Computed values

DFT (r2SCAN) run on 4H-silicon carbide (space group P6_3mc, #186), F substitutional on C, 4H polytype, charge state +1, point group Cs finished: average distance between the defect F atom and 2 neighboring Si atoms = 1.788 Å, net μ_spin = 0 Bohr magnetons
DFT (r2SCAN) run on Si2N2O (space group Cmc21), F on O's site next to F on O's site, charge 0, C1 symmetry finished: mean bond length d_F–Si over 2 bonds of the defect F whose shortest bond to Si is the longer of the two = 1.793 Å, shortest F–Si bond length at the defect = 1.745 Å, net μ_spin = 0 Bohr magnetons